Computed values

When the recoil ejection of H3O from the surface of initially bare monoclinic HfO2(-111), then modified (added HBr: 10.7 per nm²) (kick along the outward normal to the group H3O as a whole, which has no covalent bonds to the surface and whose O lies 1.57 Å below the highest atom, 1.31 nm² cell at 0 K) is calculated with PBEsol on r2SCAN geometries (remark: not checked against measurements; it's an ion on the surface but leaves neutral, so this includes moving an electron), the single-point removal energy of neutral H3O with no geometry optimization is 5.31 eV.
We ran RPBE on r2SCAN geometries on the recoil ejection of Mo from the surface of initially bare Mo(100), then modified (added N: 10.1 per nm²) (kick along the outward normal to the Mo atom, which has 9 Mo-Mo and 4 Mo-N bonds to the surface and lies 0.25 Å below the highest atom, 0.79 nm² cell at 0 K) (remark: the same calculation in r2SCAN missed its lab check on differences between elements' cohesive energies) and found that its energy to remove a neutral Mo atom to infinity without relaxation is 7.22 eV.
When the recoil ejection of TiO from the surface of TiN(100) with each replaced N exchanged for 2 O, 1.4 per nm², starting from the bare surface (kick along the outward normal to the group TiO as a whole with ligands that it shared with its neighbours, which has 4 Ti-N and 4 O-Ti bonds to the surface and whose Ti lies 2.24 Å below the highest atom, 0.71 nm² cell at 0 K) is calculated with DFT-r2SCAN (remark: not checked against measurements), the single-point removal energy of neutral TiO with no geometry optimization is 13.16 eV.
We ran DFT-r2SCAN on the recoil ejection of GeCl3 from the surface of initially bare Ge(100), with buckled dimers (p(2×2)), then modified (added Cl: 9.4 per nm²) (kick along the outward normal to the group GeCl3 as a whole, which has 1 Ge-Ge bond to the surface and whose Ge lies 1.39 Å below the highest atom, 1.28 nm² cell at 0 K) (remark: this method missed its lab check on differences between elements' cohesive energies) and found that its single-point removal energy of neutral GeCl3 with no geometry optimization is 2.15 eV.
When the recoil ejection of SiCl2 from the surface of pristine Si(100) in the p(2×2) buckled-dimer reconstruction after an uptake of 8.5 Cl atoms nm⁻² (kick along the outward normal to the group SiCl2 as a whole, which has 2 Si-Si bonds to the surface and whose Si lies 3.57 Å below the highest atom, 1.18 nm² cell at 0 K) is calculated with RPBE on r2SCAN geometries (remark: the same calculation in r2SCAN missed its lab check on differences between elements' cohesive energies), the single-point removal energy of neutral SiCl2 with no geometry optimization is 2.54 eV.
When the recoil ejection of AlCl from the surface of reconstructed OH-terminated amorphous Al2O3 after addition of HCl at 0.9 per nm² (kick along the outward normal to the group fragment of 1 Al and 1 Cl as a whole, which has 4 Al-O bonds to the surface and whose Al lies 2.50 Å below the highest atom, 1.11 nm² cell at 0 K) is calculated with DFT-r2SCAN (remark: not checked against measurements; a learned potential made the glass), the frozen-atom removal energy (to take neutral fragment of 1 Al and 1 Cl far away with every atom frozen) is 12.46 eV.
When the recoil ejection of O from the surface of initially bare Al(110), then modified (added O: 1.1 per nm²) (kick along the outward normal to the O atom, which has 3 O-Al bonds to the surface and is outermost, 0.90 nm² cell at 0 K) is calculated with DFT-r2SCAN (remark: this method missed its lab check on differences between elements' cohesive energies), the energy to remove a neutral O atom to infinity without relaxation is 7.09 eV.